Calculated properties

r2SCAN+rVV10 gives Pm-3m LaSn3(111) on R3m InSe(0001) a shortest interfacial contact distance of 3.22 Å and a potential step due to the interface dipole of -0.540 eV.
r2SCAN+rVV10 gives a film of MoC (10$\bar{1}$0) on MgSe$_2$ (100) a shortest interfacial contact distance of 1.93 Å and a potential step due to the interface dipole of 0.608 eV.
r2SCAN+rVV10 gives a film of Ag (100) on ZnF$_2$ (110) a shortest interfacial contact distance of 2.52 Å and a potential step due to the interface dipole of -0.774 eV.
r2SCAN+rVV10 predicts that P63/mmc Zn(0001) on P63mc BeO(10-10) has a shortest interfacial contact distance of 2.27 Å and a potential step due to the interface dipole of 0.862 eV.
r2SCAN+rVV10 predicts that a film of PtSi (101) on rhombohedral InSe (0001) has a shortest interfacial contact distance of 2.69 Å and a potential step due to the interface dipole of 0.407 eV.
r2SCAN+rVV10 predicts that a film of Ag (110) on SrP (10$\bar{1}$0) has a shortest interfacial contact distance of 2.48 Å and a potential step due to the interface dipole of 1.38 eV.
r2SCAN+rVV10 predicts that a film of Hf (0001) on Ba$_2$HfS$_4$ (110), coincidence cell 2 has a shortest interfacial contact distance of 2.53 Å and a potential step due to the interface dipole of 0.468 eV.
r2SCAN+rVV10 gives a film of Ti$_3$AlN (110) on tetragonal HfO$_2$ (100), coincidence cell 2 a shortest interfacial contact distance of 1.97 Å and a potential step due to the interface dipole of 0.911 eV.
r2SCAN+rVV10 gives a film of Rh (111) on hexagonal MoS$_2$ (0001) a shortest interfacial contact distance of 2.31 Å and a potential step due to the interface dipole of 0.188 eV.
r2SCAN+rVV10 predicts that a film of cubic C (110) on cubic ZrO$_2$ (110), coincidence cell 2 has a shortest interfacial contact distance of 1.47 Å.
r2SCAN+rVV10 gives a film of Cu (100) on CaGeN$_2$ (001), coincidence cell 2 a shortest interfacial contact distance of 1.96 Å and a potential step due to the interface dipole of 0.777 eV.
r2SCAN+rVV10 gives Fm-3m DyH2(111) on Fm-3m K2Te(111) a shortest interfacial contact distance of 2.62 Å and a potential step due to the interface dipole of 1.53 eV.
r2SCAN+rVV10 gives Pm-3m SmRh(100) on Fm-3m KH(100) a shortest interfacial contact distance of 1.71 Å and a potential step due to the interface dipole of 3.77 eV.
r2SCAN+rVV10 gives P63/mmc NiAs(10-10) on Aem2 Bi2TeO5(100) a shortest interfacial contact distance of 1.87 Å and a potential step due to the interface dipole of 1.05 eV.
r2SCAN+rVV10 predicts that a film of ScAl$_3$ (100) on Ca$_3$PN (100), coincidence cell 2 has a shortest interfacial contact distance of 1.93 Å and a potential step due to the interface dipole of 2.25 eV.
r2SCAN+rVV10 gives a film of ZrTe$_2$ (0001) on Sr$_4$As$_2$O (001) a shortest interfacial contact distance of 3.34 Å and a potential step due to the interface dipole of 1.43 eV.